First-principles data

| compound | symmetry | case | method | result |
|---|---|---|---|---|
| Fe$_3$Zr$_2$Si | P6$_3$/mmc | (10$\bar{1}$0)-oriented surface, 12.8 Å film | N12 | magnetization M 0.69 μB per atom |
| GST-124 | R3m | - | HSE | theoretical maximum bandgap in the neighbourhood of the Fermi energy 0.414 eV; theoretical E$_{gap}$ (HOMO-LUMO) 0.414 eV |
| Ga6PAs2Sb3 | Cm | - | r²SCAN | lattice parameter along the a axis 13.74 Å; unit-cell parameter b 4.151 Å; c-axis lattice parameter 11.71 Å |
| Sn$_3$GaCu$_4$Sr$_2$ | P$\bar{4}$m2 | neutral point defect $\mathrm{V_{Sn}}$ (5-fold site), 30-atom cell | r²SCAN | average outward displacement of the defect's nearest neighbors -0.279 Å; greatest distance moved by any host atom 0.469 Å |
| TaMoS4 | R3m | Bi substituting for Ta, 1 in 4 | HSE12s | density of states within about 0.4 eV of the Fermi energy 0.145 states/eV per atom |
| Zn$_3$AuNi | P2$_1$/m | (0 1 0)-oriented surface, 3.7 Å film | r²SCAN | avg. NN distance r$_{NN}$ 2.484 Å; distance between the top and bottom atomic planes of the slab 2.570 Å; min. internuclear distance 2.436 Å |
| Fe$_3$RuTi$_4$ | P4/mmm | - | r²SCAN+rVV10 | V/N 13.1 Å^3/atom |
| AuBaO$_2$ | P6$_3$/mmc | (11$\bar{2}$0)-oriented surface, 4.2 Å film | MACE-MPA-0 (machine-learned potential) | surface energy per unit area 0.33 J/m² |